First-principles data

1. a Ge dangling bond (backed by three Ge) near the interface of Al2O3 on Ge(001), 0.7 Å into the Ge from interface 1, the upper (001) face of Ge against Al2O3, total charge 0, reaction: Ge-H + H′2 → Ge-H′ + HH′: r2SCAN+rVV10 (remark: one path at one site in one model; an end point may not be fully relaxed; the path dips below its start; not checked against measurements) energy of the initial state relative to the neutral passivated site alone and H2 in the gas -0.02 eV